First-principles data

cubic Y2O3 (Ia-3), Hf on Y's site next to N on O's site, charge -1, spin 1/2, on the Y site with 6 O at a mean 2.28 Å, about C1 symmetry, nucleus: O with 4 Y at 2.21 to 2.28 Å, 4.15 Å from the atom with the most spin by PBEsol on HSE06 geometries => ¹⁷O Fermi contact term -13.0 MHz, anisotropic part b of the ¹⁷O hyperfine interaction (A∥ = a_iso + 2b) -2.73 MHz, ¹⁷O quadrupole coupling constant -0.84 MHz, Voronoi spin population of the atom 0.057 electrons
argutite (GeO2), manganese incorporated on the germanium sublattice, charge 0, spin 3/2, about D2h symmetry, nucleus: O with 3 Ge at 1.87 to 1.91 Å, 3.45 Å from the atom with the most spin, mean of 4 alike by DD-PBE0 on HSE06 geometries => ¹⁷O Fermi contact term -1.33 MHz, anisotropic part b of the ¹⁷O hyperfine interaction (A∥ = a_iso + 2b) -0.34 MHz, ¹⁷O quadrupole coupling constant 7.99 MHz, Voronoi spin population of the atom 0.004 electrons
monoclinic HfO2 (P21/c), Sc on Hf's site next to interstitial Cu, charge +1, spin 1/2, about C1 symmetry, nucleus: O with 1 Cu at 1.90 Å, 2 Hf at 2.10 to 2.17 Å and 1 Sc at 2.22 Å, 1.9 Å from the atom with the most spin by DD-PBE0 on HSE06 geometries => ¹⁷O Fermi contact term -32.7 MHz, anisotropic part b of the ¹⁷O hyperfine interaction (A∥ = a_iso + 2b) -16.9 MHz, ¹⁷O quadrupole coupling constant -3.47 MHz, Voronoi spin population of the atom 0.094 electrons
ordered Hf0.5Zr0.5O2 (Pc), pair made of yttrium incorporated on the zirconium sublattice and fluorine incorporated on the oxygen sublattice, polar orthorhombic phase, Hf and Zr in alternate (001) planes, charge +1, spin 1/2, on the O site with 1 Hf and 2 Zr at a mean 2.11 Å, about C1 symmetry, nucleus: O with 2 Hf at 2.09 to 2.13 Å and 1 Zr at 2.19 Å, 2.7 Å from the atom with the most spin by DFT-HSE06 (remark: a lower, rearranged state exists) => ¹⁷O Fermi contact term -7.43 MHz, anisotropic part b of the ¹⁷O hyperfine interaction (A∥ = a_iso + 2b) -7.74 MHz, ¹⁷O quadrupole coupling constant 0.84 MHz, quadrupole asymmetry parameter 0.53, Voronoi spin population of the atom 0.043 electrons, net s-electron spin within the atom's projector augmented-wave sphere 0.001 electrons
rock-salt MgO, pair made of nitrogen incorporated on the oxygen sublattice and nitrogen incorporated on the oxygen sublattice, charge +1, spin 1/2, about D2h symmetry, nucleus: O with 6 Mg at 2.05 to 2.19 Å, 2.78 Å from the atom with the most spin, mean of 4 alike by DFT-HSE06 (remark: this charge is never the stable one) => ¹⁷O Fermi contact term 3.16 MHz, anisotropic part b of the ¹⁷O hyperfine interaction (A∥ = a_iso + 2b) -1.69 MHz, Voronoi spin population of the atom 0.008 electrons, PAW-sphere p spin population of the atom 0.006 electrons
β-Ga2O3 (C2/m), Li on Ga's site next to interstitial H, charge 0, spin 1/2, on the Ga site with 4 O at a mean 1.84 Å, about C1 symmetry, nucleus: O with 3 Ga at 1.85 to 2.00 Å, 2.5 Å from the atom with the most spin by PBEsol on HSE06 geometries => ¹⁷O Fermi contact term -23.7 MHz, anisotropic part b of the ¹⁷O hyperfine interaction (A∥ = a_iso + 2b) -30.0 MHz, ¹⁷O quadrupole coupling constant 2.50 MHz, Voronoi spin population of the atom 0.186 electrons
hexagonal La2O3, manganese incorporated on the lanthanum sublattice, charge -1, spin 5/2, about C3v symmetry, nucleus: O with 1 Mn at 2.08 Å and 3 La at 2.41 to 2.48 Å, 2.08 Å from the atom with the most spin, mean of 3 alike by r2SCAN on HSE06 geometries (remark: in a test radical the isotropic part was over 25% off the all-electron value) => ¹⁷O Fermi contact term -5.56 MHz, anisotropic part b of the ¹⁷O hyperfine interaction (A∥ = a_iso + 2b) 0.44 MHz
HfSiO4 (I41/amd), Mn on Hf's site, charge 0, spin 3/2, about C2v symmetry, nucleus: O with 1 Si at 1.65 Å, 1 Mn at 1.92 Å and 1 Hf at 2.37 Å, 1.92 Å from the atom with the most spin, mean of 2 alike by DFT-HSE06 => ¹⁷O Fermi contact term 2.79 MHz, anisotropic part b of the ¹⁷O hyperfine interaction (A∥ = a_iso + 2b) 3.19 MHz, ¹⁷O quadrupole coupling constant -5.44 MHz, quadrupole asymmetry parameter 0.83, Voronoi spin population of the atom -0.004 electrons, net s-electron spin within the atom's projector augmented-wave sphere -0.002 electrons
alpha-Al2O3, pair made of nitrogen incorporated on the oxygen sublattice and chlorine incorporated on the oxygen sublattice, charge +1, spin 1/2, about C1 symmetry, nucleus: O with 4 Al at 1.86 to 1.98 Å, 2.71 Å from the atom with the most spin by PBEsol on HSE06 geometries => ¹⁷O Fermi contact term -2.20 MHz, anisotropic part b of the ¹⁷O hyperfine interaction (A∥ = a_iso + 2b) -3.85 MHz, ¹⁷O quadrupole coupling constant 2.10 MHz, Voronoi spin population of the atom 0.022 electrons
tetragonal SrTiO3 (I4/mcm), Ir on Ti's site, charge 0, spin 1/2, about C1 symmetry, nucleus: O with 1 Ti at 1.94 Å, 1 Ir at 1.97 Å and 2 Sr at 2.67 to 2.70 Å, 1.97 Å from the atom with the most spin, mean of 2 alike by PBEsol on HSE06 geometries (remark: some of the distortion may be the host's own) => ¹⁷O Fermi contact term -1.35 MHz, anisotropic part b of the ¹⁷O hyperfine interaction (A∥ = a_iso + 2b) -11.3 MHz, ¹⁷O quadrupole coupling constant -4.38 MHz, Voronoi spin population of the atom 0.080 electrons
monoclinic ZrO2 (P21/c), ruthenium incorporated on the zirconium sublattice, charge +2, spin 1, about C1 symmetry, nucleus: O with 1 Ru at 2.03 Å and 3 Zr at 2.23 to 2.40 Å, 2.03 Å from the atom with the most spin by DD-PBE0 on HSE06 geometries (remark: the ground state is unsure) => ¹⁷O Fermi contact term -5.10 MHz, anisotropic part b of the ¹⁷O hyperfine interaction (A∥ = a_iso + 2b) 5.23 MHz, ¹⁷O quadrupole coupling constant -5.96 MHz, Voronoi spin population of the atom 0.083 electrons
quartz (SiO2) (P3221), pair made of sodium in an interstitial position and germanium incorporated on the silicon sublattice, charge 0, spin 1/2, about C1 symmetry, nucleus: O with 2 Si at 1.61 Å, 3.63 Å from the atom with the most spin by r2SCAN on HSE06 geometries (remark: this charge is never the stable one; in a test radical the isotropic part was over 25% off the all-electron value) => ¹⁷O Fermi contact term -8.65 MHz, anisotropic part b of the ¹⁷O hyperfine interaction (A∥ = a_iso + 2b) -1.07 MHz
cubic GaAs, pair made of oxygen incorporated on the arsenic sublattice and boron incorporated on the gallium sublattice, charge 0, spin 1/2, about C3v symmetry, nucleus: O with 3 Ga at 1.99 Å, part of the defect, 3.58 Å from the atom with the most spin by DFT-HSE06 (remark: this charge is never the stable one) => ¹⁷O Fermi contact term -36.1 MHz, anisotropic part b of the ¹⁷O hyperfine interaction (A∥ = a_iso + 2b) -1.22 MHz, ¹⁷O quadrupole coupling constant 7.66 MHz, quadrupole asymmetry parameter 0.00, Voronoi spin population of the atom 0.028 electrons, net s-electron spin within the atom's projector augmented-wave sphere 0.004 electrons
rutile (TiO2), pair made of an oxygen vacancy and gallium incorporated on the titanium sublattice, charge 0, spin 1/2, about C1 symmetry, nucleus: O with 3 Ti at 1.86 to 2.01 Å, 2.01 Å from the atom with the most spin by PBEsol on HSE06 geometries (remark: the defect's images may have set the spin's place) => ¹⁷O Fermi contact term 4.23 MHz, anisotropic part b of the ¹⁷O hyperfine interaction (A∥ = a_iso + 2b) -1.95 MHz, Voronoi spin population of the atom 0.012 electrons